First-principles data

| Compound | System | Theory | Remark | IR intensity per cell from the dynamic dipole normal to the surface [km/mol] |
|---|---|---|---|---|
| otherwise H-covered Si(110) | band of the bend of H bonded to Ge and Si (mixed with the bend of SiH bonded to three Si; the lower in wavenumber of 2 such; one mode per cell) at the reacting site after the step GeH3* → GeH* + H2(g) (at two bonded surface atoms (Si-GeH3 and Si-H)), 1.3 nm² cell | DFT (PBEsol) | not checked against measurements; the product may have lower forms | 0.0 |
| (101) surface of α-cristobalite SiO2 with 4.9 Q³ silanols/nm² | band of the rock of CH3 bonded to N (the 3rd highest in wavenumber of 3 such; 4 modes per cell) at the reacting site before the step O-Hf(C5H5)(NMe2)2* → O-HfH(C5H5)(NMe2)* + MeN=CH2 (earlier: HfCp(NMe2)3 binds at O-H and loses NMe2 as HNMe2), A_cell = 1.6 nm² | DFT (PBEsol) | not checked against measurements | 39 |